Computed values

BaCaZnBi2 (#36), (100) slab, t_film = 4.8 Å; DFT-HSE06; computed energy gap 1.24 eV